First-principles data

## ScIn2O2 in R-3m, #166
the learned potential PET-MAD, at its own relaxed structure and not DFT's results
mean atomic volume of the MLFF-optimized structure: 17.14 Å^3/atom
E_f (MLIP energies, MLIP-relaxed geometries): -2.190 eV per atom
ML-potential decomposition energy (negative if stable, all structures relaxed with the same potential): 57 meV atom⁻¹